PET-OMat-S (machine-learned potential) gives TiNiGePb in Pmn21 a lowest optical phonon at the zone centre (negative if imaginary) of 53.47 cm⁻¹.
PET-OMAD-S (machine-learned potential) gives CaCdIn10 in P6/mmm a lowest optical phonon at the zone centre (negative if imaginary) of -45.78 cm⁻¹.
SevenNet-0+D3(BJ) (machine-learned potential) predicts that In2Sb2Se3Te3 in Cm has a lowest optical phonon at the zone centre (negative if imaginary) of 20.48 cm⁻¹.
PBE+D3(BJ) gives 1T-TaS2 in P-3m1 (at 8 GPa) a lowest optical phonon at the zone centre (negative if imaginary) of 253.0 cm⁻¹.
MEAM (force field) gives ZrGa2-type TiAl2 (+1.2% uniaxial strain along [100]) a lowest optical phonon at the zone centre (negative if imaginary) of 174.5 cm⁻¹.
PBE+D3(BJ) predicts that SnSSe in P-3m1 (-0.8% biaxial strain in the (0001) plane) has a lowest optical phonon at the zone centre (negative if imaginary) of 27.48 cm⁻¹.
MACE-MPA-0+D3(BJ) (machine-learned potential) gives CdSn2Zn3O6 in Pmm2 a lowest optical phonon at the zone centre (negative if imaginary) of 41.78 cm⁻¹.
LDA gives InGaSe2 in R3m (+3% uniaxial strain along [1-100]) a lowest optical phonon at the zone centre (negative if imaginary) of 46.44 cm⁻¹.
PBE predicts that AlNbO4 in Pnc2 has a lowest optical phonon at the zone centre (negative if imaginary) of 140.6 cm⁻¹.
SevenNet-0 (machine-learned potential) gives ε-Fe a lowest optical phonon at the zone centre (negative if imaginary) of 141.0 cm⁻¹.
PET-OMat-S (machine-learned potential) predicts that hexagonal close-packed Re (+1% biaxial strain in the (11-20) plane) has a lowest optical phonon at the zone centre (negative if imaginary) of 95.69 cm⁻¹.
LDA gives SnCdSeTe in R3m (on the lattice of SnGeSeTe) a lowest optical phonon at the zone centre (negative if imaginary) of 68.48 cm⁻¹.
MACE-MPA-0 (machine-learned potential) gives CdMn3Te4 in P-3m1 a lowest optical phonon at the zone centre (negative if imaginary) of 38.09 cm⁻¹.
PBEsol predicts that TaNbP2 in Imm2 (+3% biaxial strain in the (001) plane) has a lowest optical phonon at the zone centre (negative if imaginary) of 142.5 cm⁻¹.
PET-OMat-S (machine-learned potential) gives Fe2CoNi in P4/mmm a lowest optical phonon at the zone centre (negative if imaginary) of 181.3 cm⁻¹.
PET-OMAD-S+D3(BJ) (machine-learned potential) predicts that In2SeS in R3m has a lowest optical phonon at the zone centre (negative if imaginary) of 39.95 cm⁻¹.
PET-OMAD-S (machine-learned potential) gives Ga4PAs2Sb in I-42m (on the lattice of In4PAs2Sb) a lowest optical phonon at the zone centre (negative if imaginary) of 79.67 cm⁻¹.
PBEsol predicts that rock-salt ScN in Fm-3m (-1% biaxial strain in the (001) plane) has a lowest optical phonon at the zone centre (negative if imaginary) of 279.9 cm⁻¹.
MACE-MPA-0 (machine-learned potential) predicts that HfSiO4 in P-4m2 (on the lattice of HfTiO4) has a lowest optical phonon at the zone centre (negative if imaginary) of -197.2 cm⁻¹.
SCAN predicts that half-Heusler TiNiSn in F-43m (+2.25% biaxial strain in the (001) plane) has a lowest optical phonon at the zone centre (negative if imaginary) of 207.6 cm⁻¹.
MACE-MPA-0 (machine-learned potential) gives Li2NbOsO6 in R-3 a lowest optical phonon at the zone centre (negative if imaginary) of 133.6 cm⁻¹.
PBE+D3(BJ) predicts that TiAsCl in P3m1 (+1% biaxial strain in the (0001) plane) has a lowest optical phonon at the zone centre (negative if imaginary) of 139.0 cm⁻¹.
PBE gives CaMgAsBr in Pmm2 a lowest optical phonon at the zone centre (negative if imaginary) of 59.68 cm⁻¹.
PBEsol predicts that TaTiSi in F-43m has a lowest optical phonon at the zone centre (negative if imaginary) of 140.9 cm⁻¹.